DFT results

Task: estimate the r2SCAN meta-GGA result for SrLaPd2P2 (P-3m1, no. 164).
Answer: distance between the nearest palladium and phosphorus atoms 2.43 angstrom, distance between the nearest lanthanum and phosphorus atoms 3.15 angstrom and distance between the nearest strontium and palladium atoms 3.24 angstrom

Task: estimate the r2SCAN meta-GGA result for xenotime-type DyAsO4.
Answer: ΔE(VB1–VB2) 0.01 eV

Task: estimate the r2SCAN meta-GGA result for LaGaSi (Pmma, no. 51).
Answer: real dielectric function ε_1(633 nm) -2.2 and imaginary relative permittivity (2nk) at 633 nm 19

Task: estimate the r2SCAN+rVV10 result for C11H14ClNO3S (P-1, no. 2).
Answer: S NQCC (absolute value) 9.14 MHz, highest nuclear quadrupole resonance frequency of sulfur 4.59 MHz, main component V_zz of the EFG tensor at Cl 34.8 ×10²¹ V/m², asymmetry parameter of the electric field gradient at Cl 0.17, Cl NQCC (absolute value) 68.8 MHz and highest nuclear quadrupole resonance frequency of chlorine 34.6 MHz

Q: What does r2SCAN meta-GGA give for K2SeF6 (P-3m1, no. 164)?
A: The average electron effective mass is 1.80 m₀.

Q: What does r2SCAN meta-GGA give for Ce2NiIr (P21/m)?
A: The average QTAIM atomic volume of Ce is 20.2 Å³, the average QTAIM atomic volume of Ni is 18.6 Å³ and the average QTAIM atomic volume of Ir is 25.7 Å³.

Q: What does r2SCAN+U give for CuFeAtO6 (P42nm, no. 102)?
A: The unscreened plasma frequency is 1.51 eV, the v_F,rms is 2.35 ×10⁵ m/s, the figure of merit ρ_0λ is 52.8 ×10⁻¹⁶ Ω m², the smallest intraband plasma frequency is 0.82 eV, the plasma frequency along the direction where it is highest is 1.76 eV and the figure of merit ρλ along the optimal transport axis is 39.7 ×10⁻¹⁶ Ω m².

Task: estimate the r2SCAN meta-GGA result for Ni2Pd3Pt3 (Immm).
Answer: net magnetization 0.49 Bohr magnetons per atom

Q: What does r2SCAN meta-GGA give for CsDy2CuS4 (Cmcm)?
A: The electron density-of-states effective mass is 0.82 m₀, the CB effective density of states at room temperature is 1.9e+19 cm^-3, the CB1–CB2 separation is 0.03 eV, the effective hole mass is 2.1 m₀, the density-of-states mass m_d* for holes is 3.8 m₀ and the valence-band effective DOS at room temperature is 1.8e+20 cm^-3.

Q: What does HSE06 hybrid DFT give for Cs2BO3 (P63/mmc)?
A: The theoretical smallest direct band-gap energy E_g,dir is 2.00 eV.

Task: estimate the r2SCAN meta-GGA result for Sc2W4Ge3C3 (C2/c).
Answer: 3d orbital population per Sc atom (occupied states) 2.0, Sc 3d-band center vs. E_F (occupied states) -3.08 eV, 5d orbital population per W atom (occupied states) 4.9, W 5d-band center vs. E_F (occupied states) -3.82 eV, 4s orbital population per Ge atom (occupied states) 1.4 and Ge 4s-band center vs. E_F (occupied states) -9.19 eV

Q: What does r2SCAN meta-GGA give for DyNiGe (Pnma)?
A: The distance between the nearest nickel and germanium atoms is 2.43 angstrom and the distance between the nearest dysprosium and nickel atoms is 2.89 angstrom.

Task: estimate the r2SCAN meta-GGA result for CaLaPd2In4 (Amm2, no. 38).
Answer: (ρλ)_max (worst transport axis) 21.6 ×10⁻¹⁶ Ω m²

Q: What does r2SCAN+rVV10 give for C6H10N2S2 (C2/c)?
A: The distance between the nearest carbon and hydrogen atoms is 1.09 angstrom, the distance between the nearest carbon and nitrogen atoms is 1.33 angstrom and the distance between the nearest carbon and sulfur atoms is 1.67 angstrom.

Q: What does r2SCAN+rVV10 give for NH4VO2(SO4)·3H2O (P21, no. 4)?
A: The 3p orbital population per S atom (occupied states) is 1.2, the S 3p-band center vs. VBM (occupied states) is -6.05 eV, the 2p orbital population per O atom (occupied states) is 4.9 and the O 2p-band center vs. VBM (occupied states) is -2.76 eV.

Q: What does r2SCAN meta-GGA give for Rb2KRhF6 (Fm-3m)?
A: The electron density-of-states effective mass is 7.5 m₀, the CB effective density of states at room temperature is 5.1e+20 cm^-3, the CB1–CB2 separation is 0.05 eV, the effective hole mass is 21 m₀, the density-of-states mass m_d* for holes is 39 m₀ and the valence-band effective DOS at room temperature is 6.2e+21 cm^-3.